Computed values

At the DFT-r2SCAN level, Re diffusing interstitially in Ta4N3 (I4/mmm) (vacancy-ordered rock-salt structure) shows a Bader charge of Re (at the transition state) of -0.97 e, a magnetic moment of Re (at the transition state) of 0 μB, a relaxation volume (at the transition state) of 25.3 Å³, a shortest Re-N distance (at the transition state) of 2.29 Å and a shortest Re-Ta distance (at the transition state) of 2.36 Å.

According to DFT-r2SCAN, vacancy-mediated migration of Re in Ni2Al3 (P-3m1) (on Al's site, paired with a vacancy of Al) (remark: in the lowest pair an atom of Ni has filled the Al vacancy and left its own site empty) has a Bader charge of Re (in the lowest state) of -0.60 e, a magnetic moment of Re (in the lowest state) of 0 μB, a relaxation volume (in the lowest state) of -7.0 Å³, a shortest Re-Ni distance (in the lowest state) of 2.39 Å and a shortest Re-Al distance (in the lowest state) of 2.77 Å.

According to DFT-r2SCAN, Re diffusing interstitially in WN (Pm-3m) has a Bader charge of Re (in the lowest state) of 0.90 e, a magnetic moment of Re (in the lowest state) of 0 μB, a relaxation volume (in the lowest state) of 8.0 Å³ and a shortest Re-N distance (in the lowest state) of 2.05 Å.

At the DFT-r2SCAN level, Re on Rh's site in RhAl (Pm-3m) shows a Bader charge of Re of -3.07 e, a magnetic moment of Re of 0 μB, a relaxation volume of 1.4 Å³, a shortest Re-Al distance of 2.56 Å and a shortest Re-Rh distance of 3.02 Å.

According to DFT-r2SCAN, the Re–P complex (Re_W–P_Se) in 2H-WSe2 (P6_3/mmc) (2H polytype, at the measured lattice, charge 0, atom: Re with 1 P at 2.42 Å and 5 Se at 2.50 to 2.51 Å, part of the defect) has a Bader charge of Re (ground state) of 0.54 e.

According to DFT-r2SCAN, vacancy-mediated migration of Re in TaB2 (P6/mmm) (on Ta's site, paired with a vacancy of Ta) has a Bader charge of Re (at the transition state) of 0.18 e, a magnetic moment of Re (at the transition state) of 0 μB, a relaxation volume (at the transition state) of 3.9 Å³, a shortest Re-B distance (at the transition state) of 2.16 Å and a shortest Re-Ta distance (at the transition state) of 2.58 Å.